Calculated properties

Formula	Case	Method	Remark	Result
ferroelectric orthorhombic Hf0.5Zr0.5O2 (space group Pca21) with 1.56% of the anion sites occupied by S	fully relaxed, single Hf16Zr16O63S SQS	r²SCAN+rVV10	-	mean Born effective charge on Hf atoms 5.24 e; mean Born effective charge on Zr atoms 5.34 e; mean Born effective charge on O atoms -2.66 e; mean Born effective charge on S atoms -1.87 e
tetragonal (P42/nmc) HfO2 with N on 1.56% and H on 1.56% of the anion sites	Hf32O62NH supercell, zero stress	r²SCAN+rVV10	-	mean Born effective charge on Hf atoms 5.27 e; mean Born effective charge on O atoms -2.65 e; mean Born effective charge on N atoms -3.33 e; mean Born effective charge on H atoms -0.95 e
tetragonal Hf0.5Zr0.5O2 (P42/nmc) doped with nitrogen on 3.12% of the anion sites, charge-balanced by oxygen vacancies on 1.56% of the O sites	ε_xx = ε_yy = -2% referred to the polar phase's (001) plane, this phase's own lowest-energy orientation, one SQS realization, Hf16Zr16O61N2	r²SCAN+rVV10	the tetragonal cell is distorted, and is tetragonal only on average	mean Born effective charge on Hf atoms 5.28 e; mean Born effective charge on Zr atoms 5.38 e; mean Born effective charge on O atoms -2.69 e; mean Born effective charge on N atoms -3.30 e